First-principles data

When polar orthorhombic (Pca21) HfO2 with Y on 3.12% of the cation sites, Gd on 3.12% of the cation sites and compensating vacancies on 1.56% of the O sites (stress-free, one quasi-random Hf30YGdO63 cell, single domain, axis 1 the long one and 3 along the polarization as counted from fluorite) is calculated with r²SCAN+rVV10 (remark: not checked against measurements), the elastic tensor component C11 is 387 GPa, the elastic tensor component C22 is 394 GPa, the elastic tensor component C33 is 388 GPa, the elastic tensor component C23 is 128 GPa, the elastic tensor component C13 is 117 GPa and the elastic tensor component C12 is 152 GPa.

We ran r²SCAN on wurtzite AlN co-doped with Ti on 4.17% of cation sites and C on 4.17% of anion sites (no applied stress, one SQS realization with cell contents Al46Ti2C2N46, uniformly poled (one domain)) (remark: not checked against measurements) and found that its elastic tensor component C11 is 396 GPa, its elastic tensor component C12 is 140 GPa, its elastic tensor component C13 is 108 GPa, its elastic tensor component C33 is 362 GPa and its elastic tensor component C44 is 120 GPa.